DFT results

Crystal & Symmetry & Case & Functional & γ$_{surf}$ [J m-2] \\
\hline
InGa$_2$As$_2$Sb(100) & Imm2, #44 & 4.2 Å thin film & DFT-r2SCAN & 0.4 \\
barium oxide (BaO) & P6$_3$/mmc, #194 & (10-10) facet, 7.8 Å thin film & SevenNet-l3i5 (machine-learned potential) & 0.4 \\